{"formula": "Cu", "sg": "Fm-3m", "case": "interstitial N paired with Ag substituting for Cu, 108-site supercell, 2.20 Å apart, sharing 4 host neighbours, N beside 5 Cu", "xc": "r2SCAN meta-GGA", "d_min(N-Cu) [angstrom]": 1.85}